DFT results

| formula | symmetry | case | theory | remark | result |
|---|---|---|---|---|---|
| YPt2Zn4 (100) surface | #136 | - | r2SCAN | - | vacuum work function 3.41 eV |
| InNb3O9 | #4 | - | G0W0 from HSE06 | - | lowest direct HSE06+G0W0 bandgap 4.97 eV; smallest vertical gap relative to the band gap E_g, both from HSE06-based G₀W₀ 0.16 eV |
| Sc3NiC4 (114) surface | #71 | no spin | r2SCAN | - | vacuum work function 3.00 eV |
| MnGa2Se4 (manganese gallium selenide) | #82 | - | r2SCAN | - | net magnetic moment μ 0.00 μB per atom |
| MgAl2GeN4 | I-4 | - | r2SCAN | - | mass per unit volume 3.90 g/cm^3; cohesive energy E_c 5.12 eV/atom |
| Co2Ge | Pnma | compare: mixture | PBEsol | - | PBEsol equilibrium volume 11.08 A^3/atom; PBEsol formation energy -0.207 eV/atom; largest atomic magnetic moment calculated with the PBEsol functional 0.51 μB |
| CdGaAlS4 | #82 | - | r2SCAN+rVV10 | - | formation energy per atom -1.00 eV/atom |
| CeCrB4 | #55 | - | r2SCAN | - | maximum on-site magnetic moment 1.61 μB; saturation magnetization 0.00 T; abs((N_↑ − N_↓)/(N_↑ + N_↓)) at E_F 0.00 %; energy by which FM order is favored over the best competing order -20 meV per magnetic atom |
| Mn4Fe2Ga3 | #12 | - | r2SCAN | - | average volume per atom 13.2 A^3/atom |
| Lu3AlO6 (11-20) surface | #148 | - | PBEsol | - | surface energy per unit area 1.55 J m-2 |
| Ge2SeS | R3m | - | rev-vdW-DF2 | - | average volume per atom 21.8 A^3/atom |
| Li2SbS3 | #2 | - | r2SCAN | - | G 10 GPa; modulus of elasticity 25 GPa |
| Rb2KAlO3 (010) surface | #67 | - | r2SCAN | - | surface energy per unit area 0.53 J m-2 |
| ThNi2H6 | #191 | - | r2SCAN | - | bulk modulus K 129 GPa |
| SrPbTi2O6 | #107 | - | r2SCAN | - | mass per unit volume 6.56 g/cm^3; ΔE vs. competing phases 8 meV atom⁻¹; cohesive energy E_c 6.08 eV/atom |
| Ru3Al2Ge4 | #63 | - | r2SCAN | - | calculated band gap E_g 0.00 eV |
| NdCr4Al8 | I4/mmm | - | r2SCAN | - | average volume per atom 16.6 A^3/atom |
| ye'elimite (Ca4Al6O12(SO4)) | I-43m | (310) surface | r2SCAN | may be polar | surface energy per unit area 1.41 J m-2 |
| Zr3Tc2Zn | #123 | - | the RPA on formation and cohesion (on r2SCAN's orbitals) | from hcp Zr | RPA-calculated E_form -0.38 eV/atom |
| CaIr3Si2 | Imma | (110) surface | r2SCAN | - | surface energy per unit area 2.04 J m-2 |
| Ta6Co16Ge7 | Fm-3m | - | r2SCAN | - | average volume per atom 12.5 A^3/atom |
| Mn3Fe3Ga2 | #115 | double counting: fixed, bands: r2scan, kelvin: 600 | r2SCAN+DMFT at 600 K with a fixed double counting, paramagnetic | - | charge gap of the paramagnetic DMFT solution 0.0 eV; largest long-lived local moment along one axis in paramagnetic DMFT 2.70 μB; largest instantaneous local magnetic moment along one axis from DMFT 3.11 μB |
| Cd5OS4 | #119 | - | r2SCAN+rVV10 | - | average volume per atom 22.8 A^3/atom |
| BaNb4O6 | P4/mmm | - | r2SCAN | - | calculated band gap E_g 0.00 eV |